Simulation summary

| Crystal | System | Method | Remark | Proportion of the band due to the named motion [%] |
|---|---|---|---|---|
| α-cristobalite SiO2(101) slab bearing 4.9 single silanols (≡Si-OH) per square nanometer of surface | band of the skeletal bend at C bonded to three C and Ru (mixed with the symmetric Ru-C stretch of C bonded to three C and Ru; C-C stretch of CH3 bonded to C; the 2nd highest in wavenumber of 4 such; one mode per cell) at the reacting site after the step O-H* + Ru(EtCp)(dmpd) → O-Ru(dmpd)* + EtCpH (dmpd = 2,4-dimethylpentadienyl), simulation cell of 1.6 nm² | r2SCAN+rVV10 | the product may have lower forms | 35 |